r2SCAN+rVV10 gives Ir(111) covered by Pt2Si(101) a work of separation of 3.21 J/m², a shortest distance across of 2.53 Å and a contact potential of -0.538 eV.
r2SCAN+rVV10 gives monoclinic Ga2O3(100) covered by NiO(100) a work of separation of 2.29 J/m², a shortest distance across of 2.00 Å and an interface dipole of -0.391 eV.
r2SCAN+rVV10 gives XeF4(10-2) covered by CdCN2(11-20) a work of separation of 0.653 J/m², a shortest distance across of 2.08 Å and an interface dipole of -1.90 eV.
r2SCAN+rVV10 gives I41/a SrWO4(001) on Pca21 Bi2MoO6(100) a work of separation of 1.20 J/m², a shortest distance across of 2.43 Å and an interface dipole of -0.524 eV.
r2SCAN+rVV10 predicts that Sb(01-15) covered by Mo5Si3(110) has a work of separation of 2.12 J/m², a shortest distance across of 2.61 Å and a contact potential of 0.479 eV.
r2SCAN+rVV10 predicts that P63/mmc Hf2S(0001) on Pnma GeSe(100) (remark: this method failed a lab check: work of separation) has a work of separation of 2.95 J/m².
r2SCAN+rVV10 predicts that CuGaO2(01-12) covered by AlAs(110) has a work of separation of 0.816 J/m², a shortest distance across of 1.79 Å and an interface dipole of 0.381 eV.
r2SCAN+rVV10 predicts that HfMo2(111) covered by YB12(111), fit 2 has a work of separation of 8.36 J/m², a shortest distance across of 2.35 Å and a contact potential of 2.27 eV.
r2SCAN+rVV10 gives Y2O3(110) covered by HfS3(001) a work of separation of 0.473 J/m², a shortest distance across of 3.00 Å and an interface dipole of 0.0522 eV.
r2SCAN+rVV10 predicts that CuInS2(110) covered by Cu2GeSe3(010) has a work of separation of 1.20 J/m², a shortest distance across of 2.28 Å and an interface dipole of 0.224 eV.
r2SCAN+rVV10 gives the interface between K(110) and rock salt-structured NbC(001) a work of separation of 0.670 J/m², a work of adhesion (at most twice the metal's surface energy) of 0.265 J/m², a contact angle of 0 degrees and a spacing of 2.91 Å.
r2SCAN+rVV10 predicts that Mg(10-10) covered by ScB12(100) has a work of separation of 2.74 J/m², a shortest distance across of 2.20 Å and a contact potential of 1.43 eV.